{"formula": "clean (100)-oriented tungsten surface", "case": "one impact of a neutral 15 eV He atom, incident along the normal, on a line that passes 1.21 Å from W at the top and 1.58 Å from W at the top, slab at 0 K", "xc": "r²SCAN molecular dynamics", "remark": "one trajectory, not a mean", "largest depth attained by He along the inward normal from the uppermost host atom (negative above it) [angstrom]": 0.87, "closest-approach distance r_min of the projectile to any tungsten atom [angstrom]": 1.24, "max. recoil energy (target W atoms) [eV]": 1.18}